First-principles data

| Compound | Symmetry | Method | Result |
|---|---|---|---|
| Rb₂AgMgCl₅ | Cmc2₁, No. 36 | r2SCAN+rVV10 | energy above the convex hull 47 meV per atom; E_coh 3.37 eV/atom; volumetric mass density 3.30 g/cm3 |
| CuMoTeO₆ | P4̄2₁m, No. 113 | r2SCAN+rVV10 | saturation magnetic polarisation J_s 0.10 T |
| Sr2AlWO6 | I4/mmm | r2SCAN+U | mean Bader effective charge Q_B of Sr 1.62 e; mean Bader effective charge Q_B of Al 2.60 e; mean Bader effective charge Q_B of W 2.84 e; mean Bader effective charge Q_B of O -1.45 e |
| RhZr₆Br₁₅ | Im3̄m, No. 229 | r2SCAN+rVV10 shifted to the HSE06 gap | long-wavelength refractive index 2.55; high-frequency relative permittivity 6.48; index of refraction n for 589 nm light 2.86; photon energy hν at the 1 per micron onset of direct absorption 1.57 eV; calculated absorption onset energy minus bandgap 0.01 eV; photon energy hν at the 10 per micron onset of direct absorption 1.97 eV |
| Au2ZrSn | P4/mmm | DFT-r2SCAN | minimum Au–Au interatomic distance 3.01 Å; first-neighbor distance r(Zr–Sn) 3.01 Å |
| MgAgZn₃ | P2₁/m, No. 11 | DFT-r2SCAN | 11 component of the elastic stiffness tensor in Voigt notation 96.0 GPa; 12 component of the elastic stiffness tensor in Voigt notation 56.4 GPa; 13 component of the elastic stiffness tensor in Voigt notation 71.6 GPa; 22 component of the elastic stiffness tensor in Voigt notation 144 GPa; 23 component of the elastic stiffness tensor in Voigt notation 48.1 GPa; 33 component of the elastic stiffness tensor in Voigt notation 122 GPa |
| Ba4Sr3Ca4 | C2/m | DFT-r2SCAN | density of states at the Fermi energy 0.96 per eV per atom |
| Ba7Pd2Ag2 | Imm2 | DFT-r2SCAN | saturation magnetic polarisation J_s 0.020 T; spin polarisation at the Fermi level -1 % |
| ScZrAuIn | P4mm, No. 99 | DFT-r2SCAN | In 5s PDOS per atom integrated over occupied states 1.1; centroid of the occupied In 5s PDOS (E_F = 0) -6.01 eV; In 5p PDOS per atom integrated over occupied states 2.4; centroid of the occupied In 5p PDOS (E_F = 0) -2.66 eV |
| C₂₀H₁₄CuO₁₀ | P1̄, No. 2 | r2SCAN+rVV10 | DOS effective mass m_d* of the conduction band 8.5 m_e; effective density of states in the conduction band at 300 K 6.2e+20 cm⁻³; energy offset of the next same-spin conduction band 0.34 eV; energy of the opposite-spin conduction band minimum above the CBM 0.42 eV; effective mass of holes 40 m_e; hole density-of-states effective mass 8.7 m_e |
| Zn₂Ga₂O₅ | R3m, No. 160 | DFT-r2SCAN | 11 component of the elastic stiffness tensor in Voigt notation 261 GPa; 12 component of the elastic stiffness tensor in Voigt notation 180 GPa; 13 component of the elastic stiffness tensor in Voigt notation 116 GPa; 33 component of the elastic stiffness tensor in Voigt notation 311 GPa; 44 component of the elastic stiffness tensor in Voigt notation 51.2 GPa; 14 component of the elastic stiffness tensor in Voigt notation 6.5 GPa |
| Y₅SbS₄ | Immm, No. 71 | DFT-r2SCAN | mean Bader effective charge Q_B of Y 1.73 e; mean Bader effective charge Q_B of Sb -1.84 e; mean Bader effective charge Q_B of S -1.70 e |
| Mg5Zn6 | Cmmm | DFT-r2SCAN | 11 component of the elastic stiffness tensor in Voigt notation 141 GPa; 12 component of the elastic stiffness tensor in Voigt notation 35.7 GPa; 13 component of the elastic stiffness tensor in Voigt notation 29.3 GPa; 22 component of the elastic stiffness tensor in Voigt notation 141 GPa; 23 component of the elastic stiffness tensor in Voigt notation 28.5 GPa; 33 component of the elastic stiffness tensor in Voigt notation 85.3 GPa |
| Ag₃ThBr₂Cl₆ | C2/m, No. 12 | r2SCAN+rVV10 | plasma frequency ω_p 1.27 eV; r.m.s. Fermi speed 1.68 ×10⁵ m/s; ρ_0 × λ 55.6 ×10⁻¹⁶ Ω m²; min. plasma freq. 1.05 eV; highest plasma frequency ω_p in any direction 1.52 eV; ρλ along the most favorable axis 41.0 ×10⁻¹⁶ Ω m² |
| BiNiO₄ | I4₁md, No. 109 | r2SCAN+U | dE_g/dP -22.2 meV/GPa; calculated change in band gap per unit volumetric strain 3.07 eV; calculated direct-gap volume deformation potential a_V 3.07 eV; relative change in magnetic moment per unit volumetric strain, (dM/M)/(dV/V) 0.75; bulk modulus (K) 138 GPa |
| Rb₂Na₄Co₂O₅ | P4₂/mnm, No. 136 | r2SCAN+U | largest sphere-integrated spin magnetic moment 2.32 μ_B; E(best non-AM order) − E(best AM order) -63 meV per magnetic atom |
| Sr2Rh4GeAs3 | P-4m2 | DFT-r2SCAN | ε_2 at 0.5 eV excluding the intraband (Drude) term 62; ε_2 at 0.75 eV excluding the intraband (Drude) term 58; ε_2 at 1 eV excluding the intraband (Drude) term 36; ε_2 at 1.25 eV excluding the intraband (Drude) term 28; ε_2 at 1.5 eV excluding the intraband (Drude) term 18; ε_2 at 2 eV excluding the intraband (Drude) term 11 |
| K2Hg2IrO6 | C2/m | DFT-r2SCAN | average volume per atom 19.1 Å³/atom |
| CeNCl | P4/nmm, No. 129 | r2SCAN shifted to the HSE06 gap | long-wavelength refractive index 2.67; high-frequency relative permittivity 7.15; index of refraction n for 589 nm light 3.11; optical birefringence (λ → ∞) 0.207; double refraction for 589 nm light 0.315; photon energy hν at the 1 per micron onset of direct absorption 2.59 eV |
| La₄PdAgAu₂ | R3̄m, No. 166 | DFT-r2SCAN | worst-axis resistivity scaling figure of merit ρ_0 × λ 13.9 ×10⁻¹⁶ Ω m² |
| NaLiCoCl₄ | C2, No. 5 | r2SCAN+U+rVV10 | N_V (300 K) 1.1e+20 cm⁻³; VB1–VB2 splitting in the spin channel of the VBM 0.14 eV; energy spacing ΔE between the α- and β-spin valence-band tops 0.05 eV |
| CuAsBrCl₆ | P1, No. 1 | r2SCAN+rVV10 | in-plane electron effective mass 6.4 m_e; DOS effective mass m_d* of the conduction band 8.2 m_e; effective density of states in the conduction band at 300 K 5.9e+20 cm⁻³; energy offset of the next same-spin conduction band 1.67 eV; effective mass of holes 5.9 m_e; in-plane hole mass 5.8 m_e |
| Mg2InGa3 | C2/c | DFT-r2SCAN | ε_2 at 0.5 eV excluding the intraband (Drude) term 211; ε_2 at 0.75 eV excluding the intraband (Drude) term 146; ε_2 at 1 eV excluding the intraband (Drude) term 100; ε_2 at 1.25 eV excluding the intraband (Drude) term 65; ε_2 at 1.5 eV excluding the intraband (Drude) term 41; ε_2 at 2 eV excluding the intraband (Drude) term 21 |
| Cr₂FeGe | Ama2, No. 40 | DFT-r2SCAN | iron electric field gradient (V_zz) -8.10 ×10²¹ V/m²; η of the EFG at Fe 0.08; germanium electric field gradient (V_zz) -2.96 ×10²¹ V/m²; η of the EFG at Ge 0.23; abs(C_Q) for Ge 14.0 MHz; highest ν_NQR(Ge) 2.33 MHz |